Calculated properties

Formula  Case  Functional  Remark  Result
gadolinium- and titanium-doped Pca2_1 Hf0.5Zr0.5O2 with the two dopants on 12.5% and 6.25% of the cation sites respectively and 3.12% of the O sites vacant for charge compensation  unstressed, one Hf13Zr13Gd4Ti2O62 SQS, uniform polarization inversion, SA-type oxygen displacement across the cation planes, Pbcm structure on the path  r2SCAN+rVV10  the polar phase is strongly distorted; 4f levels left out  saddle-point volume per cation site 33.94 Å³; calculated E_g (at the transition state) 3.3 eV
slab model of the monoclinic Hf0.5Zr0.5O2 (100) surface (P21/c, free-standing, 6 cation layers)  alternating Hf and Zr planes, 1 O adsorbed as peroxide on each surface per 27 Å² cell  r2SCAN+rVV10  not checked against measurements; the k-mesh can miss a band edge  E_vac − E_CBM(bulk) at the surface with the higher vacuum level 4.61 eV; EA (bulk band edge, lower-vacuum-level surface) 3.68 eV
carbon-doped oxide (SiCOH) with two CH3 for every three Si (amorphous Si27C18O45H54 model)  reaction Si-O + HBr → Si-Br + H-O of one molecule with one Si-O bond, one 1.64 Å bond chosen for a low-energy final state, first coordination shell 3 O + 1 C around the attacked Si and 2 Si around the leaving O, whose bond angle is 134°  PBE0-D3(BJ) on r2SCAN+rVV10 geometries  the same calculation in r2SCAN+rVV10 missed its lab check on reaction energies; the glass is a bond-switching model  energy of reaction from the separated gas molecule and glass, negative when energetically favored -0.27 eV
isolated neutral Cl–Sn atom pair  energies in the center-of-mass system, classical scattering by the repulsive branch of the lowest state identified  scalar-relativistic CCSD(T)  not checked against measurements; less sure, as one determinant describes the pair poorly  σ_m at 1000 eV 1.35 Å²
polar orthorhombic (Pca21) ZrO2 with Sr on 3.12% of the cation sites and compensating vacancies on 1.56% of the O sites  (001) film at -1% biaxial strain, one quasi-random Zr31SrO63 cell, uniform polarization reversal with oxygen crossing the cation planes, through Pbcm  r2SCAN+rVV10  this method missed its lab check; real films switch at far lower fields  ideal coercive field from the steepest point of the switching energy profile, forward 15.1 MV/cm; backward-switching intrinsic E_c, from the steepest gradient of the energy–polarization path 15.1 MV/cm
a-InGaO (In:Ga = 1:5)  O atom (neighbours Ga at 1.81 Å (which has 4 O), Ga at 2.03 Å (6 O), In at 2.20 Å (5 O)), pristine, quenched model 1  HSE06 ΔSCF on r2SCAN geometries  not checked against measurements; a learned potential made the glass  oxygen 1s core-level binding energy minus its mean value in the film without defects -0.21 eV
RhH(PF3)2* → RhH(PF3)* + PF3* step on Si-terminated RhSi(011), MnP prototype, with b < a < c  -  RPBE//rev-vdW-DF2  -  E_a from the adsorbed reactant 1.36 eV
gas-phase dissociative ionization e⁻ + Hf(NMe2)3(OiPr) → Hf(NMe2)3⁺ + OiPr + 2 e⁻  -  PBE0-D3(BJ)//ωB97X-D3(BJ)  not checked against measurements  thermodynamic threshold (T = 0 K) 10.40 eV
t-ZrO2  Ta substitutional on Zr (TaZr)  HSE06  this charge state isn't settled  nearest-neighbor Ta-O distance (charge state -3) 2.05 Å; off-center distance of the Ta dopant, charge state -3 0.52 Å
P42/nmc tetragonal ZrO2:(Nb,N), Nb on 6.25% of cation sites, N on 3.12% of anion sites  zero stress, one Zr30Nb2O62N2 special quasirandom structure (SQS)  r2SCAN+rVV10  not checked against measurements  orientationally averaged ε_∞ 5.27
amorphous form of InGaZnO4  Zn atom (bonded to 4 O; 3.80 Å from the defect) at an O vacancy (charge +2; the missing O was bonded to 2 Ga and 1 Zn; nearest metals Ga at 2.3 Å, Zn at 2.4 Å, Ga at 2.4 Å, Ga at 3.1 Å and In at 3.5 Å)  HSE06 on r2SCAN geometries  such values missed their lab check; a learned potential made the glass; the sign means little, as η is near 1  zinc-67 quadrupolar coupling C_Q 24.8 MHz
corundum (Al2O3)  oxygen–aluminum divacancy (VO–VAl), charge state -1  r2SCAN  -  average net Bader charge of 2 oxygen atoms at a distance of 2.3 Å from the defect centre -1.65 e; Bader charge of one Al atom 2.3 Å from the defect center 2.49 e; average net Bader charge of 2 oxygen atoms at a distance of 2.4 Å from the defect centre -1.64 e; Bader charge of one O atom 2.6 Å from the defect center -1.68 e; Bader charge of one Al atom 2.7 Å from the defect center 2.48 e; Bader charge of one Al atom 2.8 Å from the defect center 2.48 e